At the PBEsol+DMFT level, the Sc-Co-Ag compound Sc3CoAg2 (space group P4/mmm) shows a largest screened d-shell local moment in the paramagnetic phase of 0.348 Bohr magnetons, a largest instantaneous d-shell moment m_inst of 1.461 Bohr magnetons and a quasiparticle mass enhancement of 1.217.
At the r2SCAN meta-GGA level, WTi2Si2C5 (space group R3m) (pressurized to 5 GPa) shows a cell length a of 3.154 Å, a lattice parameter c of 40.71 Å, a ρ of 5.623 g/cc, a mean NN distance of 1.929 Å, a minimum first-shell coordination distance d_min of Si of 1.865 Å and a maximum first-shell Si–neighbour separation r_max of 1.915 Å.
According to LC-ωPBE, Al2NP (space group R3m) (pressurized to 6 GPa) has a volume of 14.0 Å³ per atom.
According to CAM-B3LYP, C4H10N4Te2 (space group P-1) (at 4 GPa) has a calculated band-gap energy of 5.82 eV.
According to DFT (PBEsol), LaBi2O4Cl (space group P4/mmm) has an effective mass of electrons of 0.27 m_0.
At the r2SCAN meta-GGA level, LiMnAu2 (space group Fm-3m) shows a volume of 15.8 Å³ per atom.
At the PET-OMAD-S (machine-learned potential) level, KAgCdS2 (space group P2/c) shows a bulk modulus of 20 GPa.
According to MS1, In2Al3As4Sb (space group Imm2) has a volume of 26.6 Å³ per atom.